monoclinic Bi3SbTe6 (Pm, no. 6) by MACE-MPA-0+D3(BJ) (machine-learned potential) => ΔEf -0.2 eV/atom
trigonal YbMg2SbBi (P3m1, no. 156) by DFT-PBE (remark: doubtful) => ΔEf -0.6 eV/atom
monoclinic CoAl2 (P2/m, no. 10) by DFT (LDA) (remark: doubtful: it includes the strain energy of another functional's geometry) => ΔEf -0.4 eV/atom
monoclinic LiAsSe2 (C2/m, no. 12) by DFT-PBEsol => ΔEf -0.5 eV/atom
triclinic Cs8Mg4SbAs3I4 (P1, no. 1) by DFT (LDA) => ΔEf -0.9 eV/atom
monoclinic TiTaO4 (P21/c, no. 14) by r²SCAN+D3(BJ)-ATM (remark: doubtful: it includes the strain energy of another functional's geometry) => ΔEf -3.1 eV/atom
beta-Ge3N4 (P63/m, no. 176) by DFT-PBE (remark: doubtful: it includes the strain energy of another functional's geometry) => ΔEf 0.0 eV/atom [lab value: Ge3N4 (phase not stated): formation enthalpy = -65.3 kJ/mol (298 K)]
pyrite-type SnO2 (Pa-3, no. 205) by DFT-PBE (remark: doubtful: it includes the strain energy of another functional's geometry) => ΔEf -1.5 eV/atom [lab value: SnO2 (tetragonal, P42/mnm): formation enthalpy = -580.7 kJ/mol (298 K)]